unpassivated Ge(111)-2×2 surface with germanium adatoms, neutral Se atom on Ge's site, surface supercell of 1.66 nm² by RPBE//r2SCAN+rVV10 (remark: r2SCAN+rVV10 missed its lab check; includes a rearrangement of the surface) -> sixth-to-top-layer segregation energy for the site under an adatom, negative if favorable -1.58 eV